* La₃IrSi₂ (Pnma): r²SCAN density of states at the Fermi energy including spin-orbit interaction 0.32 per eV per atom, cohesive energy per atom with spin-orbit coupling (SOC) 5.40 eV atom⁻¹
* RbV₃Sb₅ (P6/mmm): r²SCAN+rVV10 density of states at the Fermi energy including spin-orbit interaction 0.36 per eV per atom
* La₂RhPd₃Sb₄ (P-4m2): r²SCAN density of states at the Fermi energy including spin-orbit interaction 0.41 per eV per atom
* BaCa2MgPt (P4/mmm): r²SCAN density of states at the Fermi energy including spin-orbit interaction 0.49 per eV per atom